Computed values

| Formula | Symmetry | System | Functional | Remark | Result |
|---|---|---|---|---|---|
| hexagonal TiCu | P-6m2, hexagonal | neutral copper vacancy, simulation box of 36 atoms | DFT (PBE) | - | DOS within ~0.4 eV of E_F 1.026 states/eV per atom |
| rhombohedral PbSnSSe(11-20) surface | R3m, rhombohedral | 4.3-Å-thick slab | DFT (PBE) | - | average nearest-neighbor distance ⟨d_NN⟩ 2.694 Å; extent of the slab's atomic coordinates along the surface normal 2.097 Å; min. internuclear distance 2.626 Å |
| VS | Pnma | (100) surface, 11.7 Å film | DFT (PBEsol) | - | work function Φ 4.9 eV |
| trigonal GaBNP | P3m1, trigonal | - | DFT (PBE) | - | lattice constant a 3.209 Å; length of lattice vector c 5.393 Å; density ρ 4.334 g/cc; average nearest-neighbor distance ⟨d_NN⟩ 1.786 Å; mean nearest-neighbour (NN) distance of gallium for a coordination number of 3 1.984 Å |
| trigonal Ga₈Te₄SeS₃ | P3m1, trigonal | - | PET-OMat-S+D3(BJ) (machine-learned potential) | - | formation energy per atom -0.4 eV/atom |
| cubic HfZrMo₄ | F-43m, cubic | neutral zirconium vacancy, relative to the pure elements, supercell of 24 atoms | revPBE | doubtful: it includes the strain energy of another functional's geometry | energy of formation 5.2 eV |
| cubic YP(001) surface | Fm-3m, cubic | 14.0-Å-thick slab | rev-vdW-DF2 | - | work function Φ 4.4 eV |
| hexagonal WMoRu₆ | P-6m2, hexagonal | silver substituting for ruthenium (site 1 of 2), 5.56% Ag doping | DFT (PBEsol) | - | DOS within ~0.4 eV of E_F 0.884 states/eV per atom |